With r2SCAN meta-GGA, we obtain for a Ni substitutional on Ir (Ni_Ir) in Ir₂TaTi₅ (space group P4̄m2) (1 in every 8 substituted) a substitution energy E_sub of 1.81 eV.
With WC, we obtain for an As substitutional on Sb (As_Sb) (next to 4 Ga) in ordered In₀.₅Ga₀.₅P₀.₅Sb₀.₅ (space group P4̄m2) (1 in every 8 substituted) (remark: doubtful: it includes the strain energy of another functional's geometry) a substitution energy E_sub of -0.38 eV.
Calculations on an Ag substitutional on Al (Ag_Al) in AlNb₂C MAX phase (1 in every 8 substituted) with HSE06 hybrid DFT (remark: doubtful) yield a substitution energy E_sub of 1.68 eV.
Calculations on a P substitutional on N (P_N) in Zr₆CN (space group P3̄1c) (1 in every 4 substituted) with PET-MAD-S 1.6 (machine-learned potential) yield a substitution energy E_sub of 1.62 eV.
With SCAN+rVV10, we obtain for a Sn substitutional on In (Sn_In) in In₃Hf₁₀Sb₃ (space group P6̄2m) (1 in every 6 substituted) (remark: doubtful: it includes the strain energy of another functional's geometry) a substitution energy E_sub of -0.48 eV.
Calculations on a P substitutional on B (P_B) in Pd₆Ba₂BAs (space group R3̄m) (1 in every 4 substituted) with HSE06 hybrid DFT yield a substitution energy E_sub of -1.45 eV.
With WC, we obtain for a Zn substitutional on In (Zn_In) (next to 2 As and 2 Sb) in Al₃In₃As₄Sb₂ (space group P2) (1 in every 6 substituted) (remark: doubtful: it includes the strain energy of another functional's geometry) a substitution energy E_sub of 0.56 eV.
Calculations on an Al substitutional on In (Al_In) in In₂SbBi (space group P4̄m2) (1 in every 16 substituted) with DFT (PBEsol) yield a substitution energy E_sub of 0.04 eV.